As measured, ZnO (P63mc) has a density of 5.61 g/cm³ (bulk). PBE+D3(BJ) predicts that zinc oxide (P6_3/mmc) has a density ρ of 4.834 g/cc, an average nearest-neighbor distance ⟨d_NN⟩ of 1.888 Å, a length of lattice vector a of 3.269 Å and a smallest separation between any zinc atom and another atom of 1.888 Å.

rev-vdW-DF2 gives C2Ge3 (Imm2) a density ρ of 5.667 g/cc, an average nearest-neighbor distance ⟨d_NN⟩ of 2.089 Å, a length of lattice vector a of 2.999 Å, a lattice constant b of 3.002 Å, a c of 31.49 Å and a Ge-site bond distance averaged over the first neighbor shell of 2.323 Å.

GGA-PBE gives TiTaMoAl (F-43m) a density ρ of 8.866 g/cc, an average nearest-neighbor distance ⟨d_NN⟩ of 2.776 Å, a length of lattice vector a of 6.411 Å and an average distance from the Ta site to its 8 nearest neighbors of 2.776 Å.

DFT-LDA predicts that AgZn (P4/mmm) has a density ρ of 9.882 g/cc, an average nearest-neighbor distance ⟨d_NN⟩ of 2.665 Å, a length of lattice vector a of 3.112 Å, a c of 3.006 Å and an average distance from the Zn site to its 12 nearest neighbors of 2.796 Å.